CCSD(T)//ωB97X-D3(BJ) gives the gas-phase dissociative electron attachment e⁻ + HfF3Cl → HfF3⁻ + Cl (remark: not checked against measurements) a thermochemical threshold energy at 0 K of 3.96 eV.
CCSD(T)//ωB97X-D3(BJ) gives the gas-phase dissociative ionization e⁻ + 4-NCC6H4NH2 → C7H5N2 (SMILES N#Cc1ccc([NH])cc1) + H⁺ + 2 e⁻ (parent molecule: 4-aminobenzonitrile) a thermochemical threshold energy at 0 K of 17.57 eV.
ωB97M-V//ωB97X-D3(BJ) gives the gas-phase DEA reaction HfCl(NH2)2 + e⁻ → Hf(NH2)2⁻ + Cl (remark: not checked against measurements) a thermochemical threshold energy at 0 K of 5.11 eV.
B2GP-PLYP-D3(BJ)//ωB97X-D3(BJ) predicts that the gas-phase EI fragmentation pathway HfH2 + e⁻ → HfH + H⁺ + 2e⁻ (remark: not checked against measurements) has a thermochemical threshold energy at 0 K of 16.39 eV.
B2GP-PLYP-D3(BJ)//ωB97X-D3(BJ) predicts that the gas-phase DEA reaction CHFClBr + e⁻ → CHFBr⁻ + Cl (remark: not checked against measurements) has a thermochemical threshold energy at 0 K of 2.06 eV.
PBE0-D3(BJ)//ωB97X-D3(BJ) predicts that the gas-phase dissociative electron attachment e⁻ + GaH2(NHMe) → GaH(NHMe) + H⁻ (remark: not checked against measurements) has a thermochemical threshold energy at 0 K of 2.76 eV.
ωB97M-V//ωB97X-D3(BJ) predicts that the gas-phase DEA reaction TaClBr4 + e⁻ → TaClBr3⁻ + Br (remark: not checked against measurements; far from the other functionals) has a thermochemical threshold energy at 0 K of 0.50 eV.
PBE0-D3(BJ)//ωB97X-D3(BJ) predicts that the gas-phase dissociative ionization e⁻ + SiH2(OtBu) → SiH(OtBu) + H⁺ + 2 e⁻ (remark: not checked against measurements) has a thermochemical threshold energy at 0 K of 16.05 eV.